Computed values

[DFT (r2SCAN)] niobium trialuminide in I4/mmm, D0₂₂ structure, hydrostatic tension: shortest Nb-Al distance (among the unstrained crystal's neighbours, at the highest stress) = 3.12 Å, longest Nb-Al distance (among the unstrained crystal's neighbours, at the highest stress) = 3.35 Å, shortest Al-Al distance (among the unstrained crystal's neighbours, at the highest stress) = 3.12 Å, longest Al-Al distance (among the unstrained crystal's neighbours, at the highest stress) = 3.35 Å